Simulation summary

* Mn3Co (space group I4/mmm): r2SCAN meta-GGA (remark: doubtful: it includes the strain energy of another functional's geometry) energy of formation 0.14 eV per atom
* AuNiSb (space group F-43m), Ag substituting for Au, 1 in 8: SCAN+rVV10 density of states within about 0.4 eV of the Fermi level 0.518 states/eV per atom
* TiMo2TaS8 (space group P-6m2), Fe substituting for Mo, 1 in 6: rVV10 substitution energy 2.69 eV
* PbGe2F6 (space group C2/m), neutral F vacancy (site 1 of 2), 36-atom cell, from the pure elements: DFT (PBEsol) defect formation energy 4.62 eV